Formula & Symmetry & Method & Remark & Result \\
\hline
Ba2CaCuCr2F14 & C2/c & r2SCAN+U & - & electron density of states mass 20 m_e; effective density of conduction states at 300 K 2.3e+21 per cm³; distance to the next conduction band of its spin 0.00 eV; distance to the conduction bottom of the other spin 2.93 eV; hole density of states mass 13 m_e; effective density of valence states at 300 K 1.2e+21 per cm³ \\
tetragonal SrVMnP2 & I-4m2, #119 & DFT-r2SCAN & - & volume 19.3 Å³/atom \\
Rb2Y2TiSe6 & C2/m & r2SCAN+SOC & - & valence spin splitting 0.00 meV; valence spin splitting coefficient α 0.00 eV Å; conduction spin splitting 0.00 meV; conduction spin splitting coefficient α 0.00 eV Å \\
rhombohedral C33H33Fe3MoO3P3 & R3, #146 & r2SCAN+rVV10 & - & field gradient Vzz (P) -8.96 ×10²¹ V/m²; field gradient's asymmetry (P) 0.07; field gradient Vzz (O) -0.42 ×10²¹ V/m²; field gradient's asymmetry (O) 0.20; quadrupole coupling size (O) 0.258 MHz; highest NQR line (O) 0.077 MHz \\
AgVO3 & R-3 & DFT-r2SCAN & - & formation energy -1.83 eV/atom \\
rhombohedral RbLaBe2F8 & R-3, #148 & DFT-r2SCAN & - & mean Bader charge (Rb) 0.92 e; mean Bader charge (La) 2.43 e; mean Bader charge (Be) 1.78 e; mean Bader charge (F) -0.86 e \\
monoclinic Cu7Mn11O24 & C2/m, #12 & r2SCAN+U & - & volume 10.4 Å³/atom \\
tetragonal Pd9InAl2 & P4/mmm, #123 & DFT-r2SCAN & - & quadrupole coupling size (Al) 0.469 MHz; highest NQR line (Al) 0.141 MHz \\
tetragonal AcBiOS2 & P4/nmm, #129 & r2SCAN shifted to the HSE06 gap & - & refractive index at long wavelengths 3.25; electronic permittivity 10.5; refractive index at 589 nm 3.90; birefringence at long wavelengths 0.790; birefringence at 589 nm 1.188; onset of direct absorption at 1 per μm 1.33 eV \\
tetragonal ZrRh5Si & P4/mmm, #123 & DFT-r2SCAN & metallic, and in good metals electrons carry most of the heat & bulk over shear modulus 2.23; longitudinal sound speed 5.97 km/s; transverse sound speed 3.17 km/s; mean sound speed 3.54 km/s; Debye temperature 428 K; minimum lattice thermal conductivity 1.1 W/(m K) \\
hexagonal Dy2NiAs2 & P63/mmc, #194 & DFT-r2SCAN & - & resistivity times mean free path along worst axis 69.7 ×10⁻¹⁶ Ω m² \\
HfVN & P4/nmm & DFT-r2SCAN & - & absorption of a small sphere in water (400 to 700 nm) 14 μm²/μm³; absorption of a small sphere in water (700 to 1350 nm) 8.8 μm²/μm³ \\
triclinic C12H9BrN4O & P-1, #2 & r2SCAN+rVV10 & - & calculated least direct gap 2.38 eV \\
monoclinic Pu2Br3F & C2/m, #12 & r2SCAN+U & - & net spin moment (with spin-orbit coupling) 11.75 μB per formula unit \\
trigonal Sr3Hf2TiO9 & P-3m1, #164 & DFT-r2SCAN & - & gap slope with pressure 18.5 meV/GPa; calculated gap slope with log volume -3.30 eV; calculated least direct gap slope with log volume -3.67 eV; hydrostatic bulk modulus 178 GPa \\
monoclinic Ca2Pt2Al3 & C2/m, #12 & DFT-r2SCAN & - & unscreened plasma energy of free electrons 4.28 eV; least unscreened plasma energy over polarisations 3.06 eV; lowest plasmon 13.85 eV; plasmonic quality −ε1/ε2 at 633 nm 0.31; sunlight absorbed by an opaque piece 43 %; daylight through a 10 nm film 35 % \\
SrRhZn & Pnma & DFT-r2SCAN & - & mean Bader basin volume (Sr) 18.5 Å³; mean Bader basin volume (Rh) 26.6 Å³; mean Bader basin volume (Zn) 18.1 Å³ \\
tetragonal Sr2Pt3Sn4Ge & P-4m2, #115 & DFT-r2SCAN & - & reflectance (450 nm) 46 %; reflectance (550 nm) 55 %; reflectance (633 nm) 59 %; reflectance (650 nm) 60 % \\
Co4Ni4Pt5 & I4/m & DFT-r2SCAN & - & states at Fermi level with spin-orbit coupling 0.68 per eV per atom; cohesive energy with spin-orbit coupling 4.88 eV/atom \\
triclinic Li7FeO5F & P1, #1 & DFT-HSE06 & - & calculated band gap 2.19 eV \\
rhombohedral Nb3Cr8Al & R3m, #160 & DFT-r2SCAN & - & mean Bader charge (Nb) 0.76 e; mean Bader charge (Cr) -0.40 e; mean Bader charge (Al) 0.91 e \\
CaAu3In2 & P6/mmm & DFT-r2SCAN & - & quadrupole coupling size (In) 181 MHz; highest NQR line (In) 30.1 MHz \\
orthorhombic Tl4ICl3 & Cmmm, #65 & r2SCAN+rVV10 & - & electron mass (along b) 0.35 m_e; electron mass (along a) 0.38 m_e; electron mass (along c) 0.38 m_e \\
triclinic K2Np3O8(SeO3)2 & P-1, #2 & r2SCAN+U & - & electrons per atom (filled shells, K 3p) 6.0; band centre from the valence band top (filled shells, K 3p) -11.43 eV; electrons per atom (filled shells, Np 6d) 1.6; band centre from the valence band top (filled shells, Np 6d) -3.48 eV; electrons per atom (filled shells, Np 5f) 3.6; band centre from the valence band top (filled shells, Np 5f) -1.61 eV \\